[r2SCAN+rVV10] α-cristobalite SiO2(101) with 4.9 single silanols per nm², loss peak (mostly the O-H stretch of weakly hydrogen-bonded OH bonded to Si; the higher in wavenumber of 2 such) in the infrared difference spectrum (after less before, reacting groups only, field normal to the surface, 20 cm-1 line width) of the step O-H* + Hf(MeCp)2Me(OMe) → O-Hf(MeCp)Me(OMe)* + MeCpH, 1.6 nm² cell (remark: such values missed their lab check in r2SCAN+rVV10; the product may have lower forms): harmonic wavenumber = 3773 cm^-1
[PBEsol at r2SCAN's lattice] monoclinic HfO2, complex formed by a C atom occupying an O lattice site and a La atom occupying a Hf lattice site, charge +3, at a 3-fold site of O, C1 symmetry, local vibrational mode: the 2nd highest of 3, mainly a stretch of O-C (remark: its lab check passed, but had no case like this): harmonic wavenumber = 1182 cm^-1